The point defect Br(Se) in tetragonal Ba3InSe4Br [#140] (in the growth environment that most promotes this defect) was studied in r2SCAN+rVV10 with HSE06 band edges, where its defect formation energy of the +1 charge state for EF at the valence band edge equals -0.90 eV and its defect formation energy of the -1 charge state for EF at the valence band edge equals 3.97 eV.
Within DFT-r2SCAN, the (001) surface of NdSF [P4/nmm] (ending in S over Nd) (remark: 4f levels left out) is found to have a tensile surface stress τ averaged over in-plane directions of 2.9 N/m.